First-principles data

When Th2ReOs7B8 (P1) is calculated with DFT-r2SCAN, the mean atomic volume is 12.9 Å3/atom.
When BiMo2O7 (P21/m) is calculated with r²SCAN+rVV10, the net magnetic moment μ is 0.01 μ_B/atom.
We ran DFT-r2SCAN on Zr16N15 (Im-3m) and found that its net magnetic moment μ is 0.00 μ_B/atom.
We ran r²SCAN+rVV10 on monoclinic Al2RhSe5 (Pm, No. 6) and found that its heat of formation is -0.79 eV atom⁻¹.
When orthorhombic YPdRuO5 (Pbam, No. 55) is calculated with DFT-HSE06, the max. atomic moment is 1.40 Bohr magnetons, the μ_0M_s is 0.00 T and the energy of the lowest non-ferromagnetic order relative to the ferromagnetic state is -48 meV per magnetic atom.
When monoclinic ZrPdB (C2, No. 5) is calculated with DFT-r2SCAN, the heat of formation is -0.81 eV atom⁻¹.
We ran DFT-r2SCAN on monoclinic YTh4CoPd14 (C2/m, No. 12) (remark: the magnetic order is undecided) and found that its net magnetic moment μ is 0.03 μ_B/atom.
When hexagonal Li4FeRh5O11 (P63/mmc, No. 194) is calculated with r²SCAN+U, the energy gain of noncollinear order over the lowest collinear state is 0.0 meV per magnetic atom, the noncollinear stabilization energy with the crystal structure held fixed is 0.0 meV per magnetic atom, the stabilisation energy of non-coplanar magnetic order with respect to the lowest-energy planar or collinear order is 0.0 meV per magnetic atom, the E(trial's own order) − E(lowest order found, collinear or not) is 0.0 meV per magnetic atom, the net magnetic moment per magnetic atom with unconstrained spin directions is 0.00 Bohr magnetons and the net magnetization after relaxing the spin orientations is 0.00 T.
We ran DFT-r2SCAN on trigonal CuGeC (P3, No. 143) and found that its heat of formation is 0.07 eV atom⁻¹.
We ran r²SCAN+U on trigonal Ni2WO6 (P-3, No. 147) and found that its volumetric mass density is 5.58 g cm⁻³ and its decomposition energy (negative if stable) is 75 meV/atom.
When triclinic BiRuO4 (P1, No. 1) is calculated with DFT-HSE06, the calculated minimum direct band gap is 1.84 eV, the volumetric mass density is 8.25 g cm⁻³ and the decomposition energy (negative if stable) is 18 meV/atom.
When orthorhombic Sc4As3(101) surface (Pnma, No. 62) is calculated with r²SCAN+rVV10, the work function φ is 3.42 eV.
We ran the RPA on the bulk modulus (on r²SCAN's orbitals) on rhombohedral BeWN2 (R3m, No. 160) and found that its RPA bulk modulus is 308 GPa.
We ran DFT-HSE06 on trigonal FeAl3N4 (P3m1, No. 156) and found that its calculated energy band gap is 2.82 eV.
When Ba2MnTaO6 (I4/mmm) is calculated with r²SCAN+U, the rigidity modulus is 89 GPa and the Young's modulus E is 222 GPa.
We ran r²SCAN+rVV10 on cubic rubidium hexaiodotellurate and found that its heat of formation is -0.88 eV atom⁻¹.